| Compound | Symmetry | Case | Method | Remark | Result |
|---|---|---|---|---|---|
| 4H-carborundum | - | Pt substitutional on Si (Pt_Si), 4H polytype, charge +1, spin 1/2, on the hexagonal site of Si, about Cs symmetry, nucleus: C with 4 Si at 1.88 to 1.89 Å, 4.79 Å from the atom with the most spin | r²SCAN on HSE06 geometries | - | site spin magnetisation (Voronoi-cell integration) 0.023 electrons |
| zinc-blende GaAs | F-43m | As on Ga's site next to Ga on As's site, charge +1, spin 1/2, about Cs symmetry, nucleus: As with 4 Ga at 2.45 to 2.46 Å, 8.0 Å from the atom with the most spin, mean of 2 alike | DD-PBE0 on HSE06 geometries | probably depends on the cell's size; sensitive to the k-mesh | site spin magnetisation (Voronoi-cell integration) 0.023 electrons |
| β-trisilicon tetranitride | - | interstitial Ir atom (Ir_i), charge 0, spin 1/2, about C1 symmetry, nucleus: Ir with 3 N at 2.23 to 2.43 Å and 1 Si at 2.34 Å, part of the defect and with the most spin | HSE06 | - | site spin magnetisation (Voronoi-cell integration) 0.801 electrons; atomic s spin population ρ_s (PAW sphere) 0.148 electrons; l = 1 component of the spin population in the atom's PAW sphere 0.004 electrons; d-orbital spin population in the atom's PAW sphere 0.714 electrons |
| HfO2 | Pca21 | Ti on Hf's site next to interstitial O, charge -1, spin 1/2, about C1 symmetry, nucleus: Hf with 8 O at 2.08 to 2.46 Å, 2.09 Å from the atom with the most spin | r²SCAN on HSE06 geometries | this charge is never the stable one; the electron may be partly the host's own | site spin magnetisation (Voronoi-cell integration) -0.011 electrons |
| α-quartz silicon(IV) oxide | - | Mg-Hf pair (Mg_Si–Hf_Si), charge -1, spin 1/2, about C1 symmetry, nucleus: Si with 4 O at 1.61 to 1.62 Å, 3.14 Å from the atom with the most spin | PBEsol on HSE06 geometries | HSE06, which gave the structure, may spread the hole too far | site spin magnetisation (Voronoi-cell integration) 0.000 electrons |
| monoclinic zirconium(IV) oxide | P21/c | F-Cl pair (F_O–Cl_O), charge +1, spin 1/2, on the O site with 3 Zr at a mean 2.09 Å and the O site with 3 Zr at a mean 2.09 Å, about C1 symmetry, nucleus: Zr with 5 O at 2.11 to 2.21 Å, 1 F at 2.30 Å and 1 Cl at 2.45 Å, with the most spin | PBEsol on HSE06 geometries | - | site spin magnetisation (Voronoi-cell integration) 0.343 electrons |
| w-aluminium nitride | - | vacancy-Si pair (V_Al–Si_Al), charge 0, spin 1, about C1 symmetry, nucleus: Si with 4 N at 1.69 to 1.80 Å, part of the defect, 5.01 Å from the atom with the most spin | PBEsol on HSE06 geometries | - | site spin magnetisation (Voronoi-cell integration) 0.001 electrons |
| bixbyite In2O3 | Ia-3 | Ir on In's site, charge +1, spin 1/2, on the In site with 6 O at a mean 2.18 Å, about Ci symmetry, nucleus: In with 6 O at 2.11 to 2.29 Å, 3.35 Å from the atom with the most spin, mean of 2 alike | DD-PBE0 on HSE06 geometries | - | site spin magnetisation (Voronoi-cell integration) 0.011 electrons |